crystal, symmetry, case, theory, remark, result
bare ruthenium(0001), -, "reaction Ru(dmbd)(CO)3 → Ru(dmbd)(CO)2* + CO* (Ru(dmbd)(CO)3 = tricarbonyl(2,3-dimethylbutadiene)ruthenium) at a full inhibitor layer of trimethoxy(propyl)silane (bound by Si(nPr)(OMe)3 → SiC6H15O3* + ½ H2; 1.9 per nm²), A = 1.57 nm², P = 10 Pa", transition-state theory on optB88-vdW//r²SCAN+rVV10, "not checked against measurements; from a constrained structure, not a true saddle; the inhibitors move aside, over an unknown barrier; the top may be a constrained point on the way into the layer; with estimated vibrations", log10 of the rate constant of the reaction from the adsorbed state in s⁻¹ (250 °C) -18.5
B incorporated interstitially just under the mixed Co–Si termination of CoSi(100), -, "B areal density 1.3 nm⁻², energetically preferred site in the top 2.15 Å of the solid", RPBE on rescaled rev-vdW-DF2 geometries, "the same calculation in rev-vdW-DF2 missed its lab check on pure metals; a host atom moved far off its site; metastable, as a structure with a displaced host atom lies lower; reference state: run without spin, though it may be magnetic", energy relative to B on the surface 0.32 eV
monoclinic HfO2, P21/c, "interstitial F next to interstitial H, charge +1, C1 symmetry, atom: the defect's F, with 6 O and 3 Hf as neighbours", r²SCAN, -, "single-atom (Einstein) wavenumber (stiffest axis, with all other atoms held) 392 cm-1; single-atom (Einstein) wavenumber (middle axis, with all other atoms held) 377 cm-1; single-atom (Einstein) wavenumber (softest axis, with all other atoms held) 235 cm-1"
bare tungsten(110), -, "trichloro(cyclopentadienyl)hafnium adsorbed on a full inhibitor layer of (dimethylamino)trimethylsilane (bound by SiMe3(NMe2) → SiC5H14N* + ½ H2; 2.0 per nm²), less one molecule per cell,, slab cell with a surface area of 1.48 nm²", r²SCAN+rVV10, not checked against measurements, molecular adsorption energy (negative if bound) -3.17 eV
AlNi, Pm-3m, "free-standing 1.73 nm thick (111) film, 21 atomic planes thick, aluminum outermost on each side", RPBE on rescaled r²SCAN geometries, -, density of states at the Fermi level 0.531 states/(eV atom)
InGaZnO4 (amorphous), -, "In atom (bonded to 6 O at 2.05 to 2.28 Å), undefected host, quenched structure no. 6", r²SCAN, "such values missed their lab check, which had only other elements; a learned potential made the glass", quadrupole coupling C_Q of ¹¹⁵In 202 MHz; field-gradient asymmetry η 0.73
a-InZnO (In:Zn = 1:3), -, "O atom (bonded to 3 In and 1 Zn; 3.17 Å from the defect) at an O vacancy holding two H (charge 0; as two H on metals; the missing O was bonded to 3 In and 1 Zn; nearest metals In at 2.1 Å, Zn at 2.1 Å, In at 2.2 Å, In at 2.6 Å and Zn at 2.9 Å)", r²SCAN, such values missed their lab check; a learned potential made the glass, quadrupole coupling C_Q of ¹⁷O -1.58 MHz; field-gradient asymmetry η 0.70
a-GaZnO (Ga:Zn = 1:1), -, "Zn atom (neighbours O at 1.93, 2.00 and 2.01 Å; H at 1.69 and 2.09 Å; nearest metal Ga at 3.11 Å; 1.69 Å from the defect) at an O vacancy holding two H (charge 0; as two H on metals; the missing O was bonded to 2 Ga and 1 Zn; nearest metals Ga at 1.8 Å, Zn at 1.9 Å, Ga at 2.2 Å, Zn at 3.2 Å and Ga at 3.2 Å)", r²SCAN, not checked against measurements; a learned potential made the glass; with the core hole its sign may differ, initial-state Zn 1s binding-energy shift (relative to its element's mean in the defect-free film) 0.31 eV; initial-state Zn 1s binding-energy shift (relative to the same atom without the defect) 0.22 eV
gas-phase reaction GeCl4(NHMe2) → GeCl4 + HNMe2, -, -, PBE0-D3(BJ), -, Ge-N distance to the leaving ligand in the reactant 2.244 Å; total Wiberg-Mayer bond order to the leaving ligand 0.37; relaxed force constant of the bond that breaks 44 N/m; Bader charge on the leaving ligand in the reactant 0.16 e; electronic dissociation energy to unrelaxed fragments 129 kJ/mol
"amorphous multicomponent oxide with In, Ga and Zn cations in a mole ratio of 1:2:1", -, "O atom (bonded to 2 Ga and 1 Zn; 2.47 Å from the defect) at an O vacancy holding one H (charge -1; as H on metal; the missing O was bonded to 1 In, 2 Ga and 1 Zn; nearest metals Ga at 1.6 Å, In at 1.8 Å, Ga at 2.1 Å, Zn at 2.6 Å and Zn at 3.6 Å)", r²SCAN, "not checked against measurements; a learned potential made the glass; metals trap two of the electrons, and in HSE06 such forms are almost never as stable as charge +1; without the cell's charged background, about 0.2 eV higher per unit of positive charge; with the core hole its sign may differ", initial-state O 1s binding-energy shift (relative to its element's mean in the defect-free film) -0.47 eV; initial-state O 1s binding-energy shift (relative to the same atom without the defect) 0.47 eV
reaction Ni(dmap)2* → Ni(CH3N(CH3)CH2C(CH3)O)(dmap)* + H* on Si-terminated NiSi2(111), -, dmap: 1-dimethylamino-2-propoxide, r²SCAN+rVV10//rev-vdW-DF2, "the same calculation in rev-vdW-DF2 missed its lab check; only an estimate, as no saddle converged", activation barrier from the adsorbed reactant 0.41 eV; energy of the transition state relative to the gas-phase reactant -1.31 eV
zinc-blende GaAs, -, "point defect Cl(As), charge +1, spin 1/2, about C3v symmetry, nucleus: As with 4 Ga at 2.44 to 2.46 Å, 2.46 Å from the atom with the most spin, mean of 3 alike", HSE06, this charge is never the stable one; the isotropic part lacks core polarization; in a test radical the isotropic part was over 25% off the all-electron value, principal ⁷⁵As hyperfine value (smallest in size) 110 MHz; principal ⁷⁵As hyperfine value (middle in size) 115 MHz; principal ⁷⁵As hyperfine value (largest in size) 157 MHz